compound	case	method	remark	shortest bond from adsorbate Ru to surface H [Å]	largest change in Ru-C bond length on adsorption [Å]
RuCp2 adsorbed on hydroxylated anatase TiO2(001), with 4.7 terminal OH per nm²	adsorbed without dissociation, 0.78/nm²	r2SCAN+rVV10	the real surface's reconstruction is left out	2.39	0.020